Computed values

* TlHgAs3S6 [P21/c]: HSE06 hybrid DFT theoretical least direct gap 2.29 eV
* Cs2Pd(BrO3)6 [R-3]: HSE06 hybrid DFT theoretical least direct gap 3.48 eV
* orthorhombic Ti2BaO5 [Cmce]: HSE06 hybrid DFT theoretical least direct gap 4.39 eV
* monoclinic Sr2GeTe2Se2 [P21/m]: HSE06 hybrid DFT theoretical least direct gap 1.26 eV
* trigonal Mg3SeS2 [P-3m1]: HSE06 hybrid DFT theoretical least direct gap 3.88 eV, theoretical band gap with spin-orbit coupling 2.80 eV
* Tl2MgSnSe4 [I-42m]: HSE06 hybrid DFT theoretical least direct gap 1.07 eV
* Ag2InGaS4 [I-4]: HSE06 hybrid DFT theoretical least direct gap 1.83 eV, theoretical band gap with spin-orbit coupling 1.82 eV
* KSr2BiF8 [I4/mmm]: HSE06 hybrid DFT theoretical least direct gap 7.14 eV, theoretical band gap with spin-orbit coupling 5.84 eV
* 1T-ZrS2: r²SCAN+rVV10 theoretical least direct gap 1.80 eV
* PbMo2O5(SeO3)2 [P-1]: HSE06 hybrid DFT theoretical least direct gap 3.80 eV, theoretical band gap with spin-orbit coupling 3.67 eV, density 4.71 g/cm³, energy above competing phases -11 meV/atom
* Cs2CaF4 [I4/mmm]: HSE06 hybrid DFT theoretical least direct gap 8.35 eV
* AuScO2 [R-3m]: HSE06 hybrid DFT theoretical least direct gap 2.95 eV, theoretical band gap with spin-orbit coupling 2.70 eV